compound & system & method & remark & result \\
\hline
Cr at the Σ13 (431) symmetric tilt grain boundary about [-111] in bcc Mo & one segregated atom for every 1.01 nm² of boundary & r2SCAN meta-GGA & only its sign was checked against measurements & Rice-Wang change in the work of separation per solute atom (negative if embrittling) (solute at its most stable site on either fracture surface) -0.08 eV; change in the work of separation per area (solute at its most stable site on either fracture surface) -0.01 J/m² \\
P substituting for Sc at the coincidence interface of Al3Sc(111) with Si-terminated 3C-SiC(111) & Γ = 1/1.16 atoms/nm², 4:13 interface supercell, twisted by 13.9°, SiC lattice strained 4.1% and 4.1% & RPBE & the same calculation in r2SCAN missed its lab check; an idealized interface, with no sites tried inside the SiC; the conductor would break within itself first; includes a transfer of charge that parted faces wouldn't have & Rice-Wang change in the work of separation per solute atom (negative if embrittling) (solute on the SiC fracture surface) -0.28 eV \\
Ti at the Σ5 symmetric tilt grain boundary with [001] tilt axis and (210) GB plane in bcc W & one segregated atom for every 0.90 nm² of boundary & r2SCAN meta-GGA & only its sign was checked against measurements & Rice-Wang change in the work of separation per solute atom (negative if embrittling) (solute left where the cleavage finds it) -0.16 eV; change in the work of separation per area (solute left where the cleavage finds it) -0.03 J/m² \\
θ-CuAl2(001) (Al-terminated)/WC-type TaN(0001) (N-terminated) CSL interface with Ru in place of Cu & Γ = 1/1.08 atoms/nm², 3:15 interface supercell, twisted by 15°, TaN lattice strained 0.1% and -3.7% & RPBE & the same calculation in r2SCAN missed its lab check; an idealized interface, with no sites tried inside the TaN; the fracture surfaces are metastable; the conductor would break within itself first & Rice-Wang change in the work of separation per solute atom (negative if embrittling) (solute on the CuAl2 fracture surface) -0.25 eV \\
tungsten impurity at the CSL Σ9 (221)[1-10] symmetric tilt boundary in fcc iridium & one segregated atom for every 0.89 nm² of boundary & RPBE & only its sign in r2SCAN was checked against measurements & Rice-Wang change in the work of separation per solute atom (negative if embrittling) (solute at its most stable site on either fracture surface) -0.19 eV \\
V in hcp Ru at the symmetric tilt grain boundary with boundary plane (11-22) and rotation axis [1-100] & one segregated atom for every 0.95 nm² of boundary & DFT (PBEsol) & only its sign in r2SCAN was checked against measurements & Rice-Wang change in the work of separation per solute atom (negative if embrittling) (solute at its most stable site on either fracture surface) -0.32 eV \\
S at the coincidence boundary between Ru (0001) and WC-prototype TaN (0001) terminated by N & Γ = 1/1.01 atoms/nm², 16:13 interface supercell, twisted by 13.9°, TaN lattice strained 2.2% and 2.2% & RPBE & the same calculation in r2SCAN missed its lab check; an idealized interface, with no sites tried inside the TaN; the fracture surfaces are metastable & Rice-Wang change in the work of separation per solute atom (negative if embrittling) (solute on the Ru fracture surface) -2.54 eV \\
Zn segregated to the coincidence interface between Rh(111) and TiN(001) & Γ = 1/1.00 atoms/nm², 16:11 interface supercell, twisted by 4.3°, TiN lattice strained 2.4% and -0.8% & RPBE & the same calculation in r2SCAN missed its lab check; an idealized interface, with no sites tried inside the TiN & Rice-Wang change in the work of separation per solute atom (negative if embrittling) (solute on the Rh fracture surface) -0.38 eV \\